DFT results

monoclinic InGaZnO4 (#10), tin replacing indium next to a zinc monovacancy, Ga/Zn row ordering, q = 0, S = 1/2, In site (6 × O, mean distance 2.19 Å), ~C1 symmetry; r²SCAN on HSE06 geometries (remark: this charge is never the stable one); integrated spin density summed over all Ga sites -0.02 electrons; integrated spin density summed over all In sites 0.00 electrons; integrated spin density summed over all O sites 1.00 electrons; integrated spin density summed over all Sn sites 0.00 electrons; integrated spin density summed over all Zn sites 0.02 electrons
GaN, germanium replacing nitrogen, defect charge +1, total spin 1, approximate point group C3v; DD-PBE0 on HSE06 geometries; integrated spin density summed over all Ga sites 0.44 electrons; integrated spin density summed over all Ge sites 0.80 electrons; integrated spin density summed over all N sites 0.76 electrons